DFT results

| Formula | System | Functional | Remark | Energy released on binding 4 free H atoms at constant charge +2 [eV] | Energy released on binding 4 free H atoms at constant charge +1 [eV] | Energy released on binding 4 free H atoms at constant charge 0 [eV] | Binding energy (positive if bound) relative to 4 free H atoms (Fermi level at the VBM of 4H-SiC) [eV] | Binding energy (positive if bound) relative to 4 free H atoms (Fermi level at mid-gap of 4H-SiC) [eV] | Binding energy (positive if bound) relative to 4 free H atoms (Fermi level at the CBM of 4H-SiC) [eV] |
|---|---|---|---|---|---|---|---|---|---|
| C vacancy with added 4 H near the interface of SiO2 on the polar faces of 4H-SiC | 3.8 Å from the SiO$_2$/4H-SiC(0001) Si-face interface (interface 1), on the 4H-SiC side | HSE06 | one site in one model; not checked against measurements | 7.96 | 7.86 | 9.76 | 7.96 | 9.73 | 8.70 |